Computed values

According to rev-vdW-DF2, adsorbed CH3CHC on Co(0001) has a net Bader charge on the adsorbate of -0.50 e, a work function change on adsorption (one adsorbate per 0.85 nm²) of -0.51 eV and a highest harmonic wavenumber of the adsorbate of 3002 cm-1.
At the r2SCAN+rVV10 level, SiBr4/Si(100)-(2×1)-Cl (one Cl bonded to each dimer atom) (undissociated, 0.85 molecules/nm²) shows a net Bader charge on the adsorbate of 0.01 e and a vacuum level shift on adsorption of 0.03 eV.
According to r2SCAN+rVV10, SiMe3(NEt2) adsorbed on amorphous SiO2 with 4.1 F per nm² (undissociated, 0.69 molecules/nm²) (remark: one small patch, and a learned potential made the glass; the surface is metastable, as it has a lower form) has a net Bader charge on the adsorbate of 0.04 e and a vacuum level shift on adsorption of -0.15 eV.
According to rev-vdW-DF2, the Mo(CH3C(CH2)(CH3)N) moiety bound to the (321) face of elemental molybdenum has a net Bader charge on the adsorbate of -1.16 e, a work function change on adsorption (one adsorbate per 1.11 nm²) of -0.49 eV and a highest harmonic wavenumber of the adsorbate of 3006 cm-1.
At the r2SCAN+rVV10 level, MeOH adsorbed on fluorinated bixbyite In2O3(111), with 3.4 bridging F per nm² (undissociated, 0.56 molecules/nm²) shows a net Bader charge on the adsorbate of 0.05 e and a vacuum level shift on adsorption of -0.34 eV.
According to r2SCAN+rVV10, the Mo(CO)6 adsorption complex on O-terminated TiN(111), with the O overlayer continuing the N sublattice at 1 ML and one third of its atoms bonded to H (undissociated, 1.08 molecules/nm²) (remark: an idealized termination) has a net Bader charge on the adsorbate of 0.01 e and a work function change on adsorption of -0.34 eV.
At the rev-vdW-DF2 level, HCl adsorbed on the silicon-terminated (112) face of tetragonal MoSi2 already covered with 9.7 fluorine atoms per square nanometer (periodic surface cell of 1.24 square nanometres) (remark: the surface itself rearranges; may include a further rebuilding of the surface) shows a net Bader charge on the adsorbate of 0.04 e, a work function change on adsorption of -0.10 eV and a highest harmonic wavenumber of the adsorbate of 2788 cm-1.
According to rev-vdW-DF2, adsorbed ZnCl on Cu(111) has a net Bader charge on the adsorbate of 0.02 e, a work function change on adsorption (one adsorbate per 0.9 nm²) of 0.93 eV and a highest harmonic wavenumber of the adsorbate of 402 cm-1.
According to r2SCAN+rVV10, NH3 on GaN(0001) carrying F at a 3:4 ratio to the top Ga atoms (undissociated, 0.95 molecules/nm²) (remark: the slab has an unscreened polarization field; a bond of the surface opens) has a net Bader charge on the adsorbate of 0.22 e and a vacuum level shift on adsorption of -0.14 eV.
According to r2SCAN+rVV10, adsorbed O2 on a bare α-Al2O3 (0001) surface (undissociated, 0.73 molecules/nm²) has a net Bader charge on the adsorbate of -0.04 e, a vacuum level shift on adsorption of -0.26 eV and a magnitude of the adsorbate's Hirshfeld spin moment of 1.92 μB.
According to r2SCAN+rVV10, CH2 over Ru(0001) partly covered by a (2×2) O adlayer of one-quarter monolayer in hcp threefold hollows (undissociated, 0.99 molecules/nm²) has a net Bader charge on the adsorbate of -0.38 e, a work function change on adsorption of -0.20 eV and a magnitude of the adsorbate's Hirshfeld spin moment of 0.00 μB.
According to rev-vdW-DF2, SiCH2CHCH2 on the silicon-terminated PtSi(011) surface, Miller index referred to axes b < a < c has a net Bader charge on the adsorbate of -0.53 e, a work function change on adsorption (one adsorbate per 1.58 nm²) of -0.55 eV and a highest harmonic wavenumber of the adsorbate of 2988 cm-1.